Computed values

crystal  symmetry  case  functional  remark  result  experimental value
HfTa2WO10  P4mm  -  r2SCAN+rVV10  -  computed band-gap energy 1.86 eV  -
Ba2Sr4ZrO8  I4/mmm  -  rigid-ion Morse (force field)  -  Voigt–Reuss–Hill shear modulus 35.34 GPa; Hill-averaged Young's modulus 89.55 GPa; highest Gamma-point phonon wavenumber of the calculated cell 667.9 1/cm; energy relative to the composition-weighted average of Sr6ZrO8 and Ba6ZrO8 in their Fm-3m forms 27.08 meV atom⁻¹; Poisson's ratio (Hill) 0.267; longitudinal wave speed cL in a polycrystal 4.746 km s⁻¹  -
TaWCr2  Fm-3m  -  r2SCAN  -  density of states within about 0.2 eV of the Fermi energy 0.591 states/eV per atom; avg. Fermi velocity vF 5.017 10⁵ m/s; Voigt–Reuss–Hill shear modulus 107.5 GPa; Hill-averaged Young's modulus 284.8 GPa; elastic stiffness coefficient c11 482.7 GPa; elastic stiffness coefficient c12 163.6 GPa  -
CoCu2Sn2  P-6m2  -  r2SCAN+rVV10  -  ΔEf 0.00 eV/atom  -
PbCd4S3Se2  C2/m  -  r2SCAN  -  computed minimum direct band gap 1.493 eV  -
Fe2SnGe  Fm-3m  -  PBEsol+DMFT  -  largest paramagnetic-state d-shell local moment at long times 0.353 μ_B; largest instantaneous d-electron local moment 1.735 μ_B; ratio of the quasiparticle effective mass to the band mass 1.605  -
1T-TiS2  -  -2% uniaxial strain along [11-20]  GFN1-xTB (tight binding)  doubtful: it relaxed to a cell whose proportions differ from the given one's by over 8%  computed band-gap energy 0.00 eV  unstrained TiS2 (P-3m1): band gap = 0.2 eV (approximate, degenerate semiconductor)
KNaMgZnP2  Pmm2  -  AM05  -  energy relative to the composition-weighted average of KNaMg2P2 and KNaZn2P2 in their P4mm forms -3.26 meV atom⁻¹  -
Sc3C2  P-3m1  -  r2SCAN  without LO-TO splitting  ω_max(Γ) 614 1/cm  -
In2GaB6  R-3m  -  PET-OMat-S (machine-learned potential)  -  volume per atom 11.3 A^3/atom  -
V5RuGa2  P-4m2  -  PBEsol  -  B0 207 GPa  -
Rb2KTlI4  P2/m  -  LDA  -  volume per atom 41.9 A^3/atom  -
RbYIn2I6  R3  -  SevenNet-0 (machine-learned potential)  -  ΔEf -1.21 eV/atom  -
YSc3Al4Pb4  Cm  on the lattice of YSc3Al4Ge4  r2SCAN  -  density of states within about 0.4 eV of the Fermi energy 0.314 states/eV per atom  -
Na2PbBr4  Cmmm  -  HSE06  -  computed band-gap energy 4.11 eV  -
CdIr2Ge2  I4/mmm  -  LDA  without LO-TO splitting  ω_max(Γ) 358 1/cm  -